| formula | symmetry | system | method | remark | defect formation energy [eV] |
|---|---|---|---|---|---|
| Mg2SiGeO6 | Cm | neutral F interstitial, 30-atom cell, from the pure elements | DFT (PBEsol) | - | 0.59 |
| Sn2HfGeO8 | Imm2 | neutral Hf-on-Sn antisite defect (Hf(Sn)) (site 1 of 2), 36-atom supercell, elemental reference states | SevenNet-l3i5 (machine-learned potential) | - | -5.83 |
| TaP2 | I4/mmm | neutral B interstitial defect (B(i)), 27-atom supercell, P-rich conditions | WC | doubtful: it includes the strain energy of another functional's geometry | 2.69 |
| PdPtGeSi | Pmn21 | neutral N interstitial defect (N(i)), 32-atom supercell, elemental reference states | DFT (PBE) | doubtful: it includes the strain energy of another functional's geometry | 2.54 |
| Si3CGe2 | P3m1 | neutral Si-on-C antisite, 24-atom cell, from the pure elements | SevenNet-l3i5 (machine-learned potential) | - | -0.71 |
| MoTaN2 | P-3m1 | neutral N vacancy (V(N)), 36-atom supercell, elemental reference states | DFT (PBE) | - | 2.46 |
| GaAlO3 | R32 | neutral O vacancy (V(O)) (site 2 of 2), 40-atom supercell, elemental reference states | PBEsol+D3 | doubtful: it includes the strain energy of another functional's geometry | 5.15 |
| GeSi2O6 | C2 | neutral Li interstitial defect (Li(i)), 36-atom supercell, elemental reference states | DFT (PBE) | doubtful: it includes the strain energy of another functional's geometry | -0.03 |